Within derived from G₀W₀@HSE06, AgZn2GaS4 [I-42m] is found to have a band gap increase from HSE06 to G0W0 of 0.48 eV.